formula, space group, case, theory, result
hcp ruthenium metal, P6_3/mmc, -0.75% biaxial strain in the (10-10) plane, r2SCAN meta-GGA, "density of states within about 0.2 eV of the Fermi level 0.770 states/eV per atom; mean Fermi velocity 6.775 10⁵ m/s; energy relative to the unstrained cell 3.697 meV/atom; mean in-plane stress, positive in tension -5.629 GPa"
Cs3NbAl2B3, P-62m, -, DFT (PBE), density of states within about 0.2 eV of the Fermi level 1.020 states/eV per atom